Co4 Fe5 Pt1 (P4/mmm)
functional: WC
DOS near E_F (about ±0.2 eV): 0.709 states/eV per atom
DOS spin polarization near E_F: -56.37 %
maximum atom-resolved spin moment: 2.833 μ_B